First-principles data

Compound; Space group; System; Theory; Result
Ni4S; I-42m; in the Pd4S lattice; PBEsol; "density of states within about 0.4 eV of the Fermi level 1.533 states/eV per atom; spin polarisation near the Fermi level -47.31 %; largest spin moment on one atom 0.423 μB"
Au7Cu2In2; Immm; -1.5% biaxial strain in the (001) plane; PBEsol; volume 17.2 Å³ per atom
antiperovskite Sr3SnO; Pm-3m; -2% biaxial strain in the (001) plane; PBEsol; volume 25.8 Å³ per atom
NbW2MoS8; P3m1; -2.4% uniaxial strain parallel to [1-100]; HSE06; density of states within about 0.4 eV of the Fermi level 0.167 states/eV per atom